Calculations on HgZn7Te8 (Pm) (-1.5% biaxial strain in the (010) plane) with r2SCAN meta-GGA yield a hole conductivity effective mass (directional harmonic mean) of 0.243 mₑ, an E_strained − E_unstrained of 4.118 meV per atom and an average in-plane stress (σ_xx + σ_yy)/2 (tensile > 0) of -1.449 GPa.
Calculations on K6NbPSe8 (R3) with DFT (PBEsol) yield a hole conductivity effective mass (directional harmonic mean) of 1.198 mₑ.
Calculations on MgZnTi2O6 (R3, #146) ((0001)-plane biaxial strain: +0.5%) with DFT (PBE) (remark: doubtful) yield a hole conductivity effective mass (directional harmonic mean) of 1.992 mₑ.
With AM05, we obtain for ScAlN2 (R-3m) (+3% uniaxial strain along [11-20], other dimensions held) a hole conductivity effective mass (directional harmonic mean) of 0.475 mₑ, an E_strained − E_unstrained of 12.19 meV per atom and a uniaxial stress σ (positive in tension) of 13.04 GPa.
With r2SCAN meta-GGA, we obtain for CaCdBr4 (C2/m, #12) (remark: doubtful) a hole conductivity effective mass (directional harmonic mean) of 1.020 mₑ.
Calculations on B4Sb2AsP (P-42m, #111) with DFT-LDA yield a hole conductivity effective mass (directional harmonic mean) of 0.265 mₑ.
Calculations on BST50 (P4mm, #99) ((001)-plane biaxial strain: +1.5%) with optB88-vdW (remark: doubtful: the cell isn't fully relaxed) yield a hole conductivity effective mass (directional harmonic mean) of 1.192 mₑ, an E_strained − E_unstrained of 5.174 meV per atom and an average in-plane stress (σ_xx + σ_yy)/2 (tensile > 0) of 4.328 GPa.
With DFT (PBEsol), we obtain for GaAl6N7 (R3m, #160) a hole conductivity effective mass (directional harmonic mean) of 0.725 mₑ.
Calculations on calcium chloride (Fm-3m, #225) with RPBE yield a hole conductivity effective mass (directional harmonic mean) of 1.062 mₑ.
Calculations on molysite (FeCl3) (R-3) with rVV10 (remark: doubtful) yield a hole conductivity effective mass (directional harmonic mean) of 4.753 mₑ.
Calculations on SnGe3O8 (Cmmm, #65) with GLLB-SC yield a hole conductivity effective mass (directional harmonic mean) of 2.182 mₑ.
With DFT (PBE), we obtain for La2S2Te (I4/mmm, #139) (at a pressure of 4 GPa) a hole conductivity effective mass (directional harmonic mean) of 0.330 mₑ.
With r2SCAN meta-GGA, we obtain for MgZnSe2 (R-3m, #166) (remark: doubtful) a hole conductivity effective mass (directional harmonic mean) of 0.572 mₑ.
With WC, we obtain for ScYO3 (R3c, #161) (remark: doubtful) a hole conductivity effective mass (directional harmonic mean) of 4.593 mₑ.
With DFT-LDA, we obtain for Ge2SSe (P2_1/m, #11) (+1.5% [100]/[010] shear strain) a hole conductivity effective mass (directional harmonic mean) of 0.418 mₑ, an E_strained − E_unstrained of 0.770 meV per atom and a shear stress of 0.804 GPa.
With r2SCAN meta-GGA, we obtain for Hf3ZrO8 (P1) (+0.75% biaxial strain in the (001) plane) a hole conductivity effective mass (directional harmonic mean) of 1.833 mₑ, an E_strained − E_unstrained of 1.647 meV per atom and an average in-plane stress (σ_xx + σ_yy)/2 (tensile > 0) of 3.500 GPa.